{"compound": "amorphous MgSiO3 network", "system": "reaction Mg-O + H2 → Mg-H + H-O of one molecule with one Mg-O bond, at one 2.01 Å bond picked for a low transition state, with the attacked Mg bonded to 4 O, and the leaving O to 1 Si and 3 Mg at angles of 88°, 91° and 122° to the bond, in the product", "method": "r²SCAN+rVV10", "remark": "a learned potential made the glass; other bonds change too", "distance from the attacked Mg to the leaving O [Å]": 3.46, "distance from the attacked Mg to the molecule's attacking H [Å]": 1.82, "distance from the molecule's attacking H to the transferred H [Å]": 3.29, "distance from the leaving O to the transferred H [Å]": 0.98}